NaLi$_2$S$_3$ (space group #38) by DFT (LDA) => energy of formation -1.04 eV per atom
ZrSnSe$_4$ (space group #74) by DFT (PBEsol) (remark: doubtful: it includes the strain energy of another functional's geometry) => energy of formation -0.75 eV per atom
GeSi$_9$ (space group #160) by MACE-MPA-0 (machine-learned potential) => energy of formation 0.00 eV per atom
CuCrTaO$_4$ (space group #91) by PBE+U => energy of formation -2.26 eV per atom